With r2SCAN, we obtain for an In atom (neighbours O at 2.09, 2.10, 2.13 and 2.18 Å; nearest metal In at 3.04 Å; 2.18 Å from the defect) at an O vacancy (charge +1; the missing O was bonded to 4 In; nearest metals In at 2.2 Å, In at 2.3 Å, In at 2.5 Å, In at 2.5 Å and Ga at 3.5 Å) in InGaZnO4 in a low-density amorphous state at 5.53 g/cm³ (remark: not checked against measurements; a learned potential made the glass; this method's Ga and In couplings were 30 to 70% too small in two measured radicals; the isotropic part lacks core polarization; this form is never the stable one in HSE06) an isotropic ¹¹⁵In hyperfine coupling of 1828 MHz, a principal ¹¹⁵In hyperfine value (smallest in size) of 1786 MHz, a principal ¹¹⁵In hyperfine value (middle in size) of 1792 MHz and a principal ¹¹⁵In hyperfine value (largest in size) of 1906 MHz.